## Sr2HfTaO6 (P4/mcc)
DFT-PBE results
computed band gap: 0.00 eV

## magnesium mercury zinc sulfide MgHgZn₆S₈ (P3m1, trigonal)
DFT (LDA) results
computed band gap: 0.96 eV

## Pb2Sn2Se2TeS (P4/mmm)
PBEsol0 results
remark: doubtful: the k-points may have missed a band edge, or a crossing of bands
computed band gap: 0.91 eV

## defect chalcopyrite CdIn₂Se₄
PBE0 results
computed band gap: 2.30 eV
measured: band gap 1.3 eV (β, indirect, absorption edge)

## In₂GaBAs₄ (I4̄, tetragonal), -2% biaxial strain in the (100) plane
AM05 results
computed band gap: 0.64 eV

## ScBAs₂ (Cm, monoclinic), +3% biaxial strain in the (001) plane
DFT (r2SCAN) results
computed band gap: 0.00 eV

## hafnium zirconium oxide HfZr₃O₈ (Pmmm, orthorhombic), at 9 GPa
GW (G₀W₀@PBE) results
computed band gap: 4.94 eV

## Sr2HfSnO6 (C2/m), at 4 GPa
HSE06@PBE results
computed band gap: 6.21 eV